DFT results

Within r2SCAN, W2GaC in R3m (+1.2% biaxial strain in the (0001) plane) is found to have a softest optical mode frequency at q = 0 (negative if unstable) of 105.5 1/cm. Within r2SCAN, MnCoNiCd in F-43m, #216 is found to have a softest optical mode frequency at q = 0 (negative if unstable) of 180.2 1/cm. MgRu2Al3 in P4/mmm, #123 was studied in r2SCAN, where its softest optical mode frequency at q = 0 (negative if unstable) equals 117.8 1/cm. InAl4Sb5 in I-4m2 (-2.4% biaxial strain in the (001) plane) was studied in r2SCAN, where its softest optical mode frequency at q = 0 (negative if unstable) equals 41.05 1/cm, its ε_∞ (isotropic average) equals 10.78 and its polarization-averaged long-wavelength refractive index equals 3.284. Within PET-MAD-S 1.6 (machine-learned potential), Sn9Si in R3m, #160 (+3% biaxial strain in the (0001) plane, other dimensions held) is found to have a softest optical mode frequency at q = 0 (negative if unstable) of 27.36 1/cm. Within LDA, VFe2Si in Fm-3m, #225 (at 7.5 GPa) is found to have a softest optical mode frequency at q = 0 (negative if unstable) of 268.9 1/cm. Within HSE06, HfAg2Zn in Fm-3m, #225 is found to have a softest optical mode frequency at q = 0 (negative if unstable) of 113.3 1/cm. CrAs2 (chromium diarsenide) in Pnnm, #58 was studied in PBEsol (remark: not the ground state), where its softest optical mode frequency at q = 0 (negative if unstable) equals 74.36 1/cm.